Simulation summary

(101) surface of α-cristobalite SiO2 with 4.9 Q³ silanols/nm², band of the O-H stretch of OH bonded to Ga (2 modes per cell) at the reacting site before the step Ga-O-H* + HfCl4 → Ga-O-HfCl3* + HCl (earlier: GaMe3 binds at O-H and loses Me as CH4, then H2O replaces the grafted group's Me with OH, releasing CH4 (twice)), cell area 1.6 nm² | GGA-PBEsol (remark: not checked against measurements; another conformer than in r2SCAN+rVV10; rough, from few k-points) | infrared intensity (per cell, summed over both in-plane directions) 88 km/mol